Computed values

Crystal  Symmetry  System  Theory  Result
BaSiO3  Amm2  +1% biaxial strain in the (001) plane  PBE0@PBE  computed direct gap E$_{g}$,dir 5.871 eV
orthorhombic NbW$_{3}$S$_{8}$  Imm2  -  r2SCAN+rVV10  DOS within ~0.4 eV of E$_{F}$ 0.217 states/eV per atom
Ti2Nb3VN6  Cm  -1% biaxial strain in the (001) plane  PBE  longest N bond length in the first coordination shell 2.273 Å; ε$_{zz}$ (z normal to the (001) plane) 0.727 %
orthorhombic Nb$_{8}$C$_{3}$N$_{5}$  Pmmm  (001)-plane biaxial strain: +1.5%  WC  computed E$_{gap}$ 0.0 eV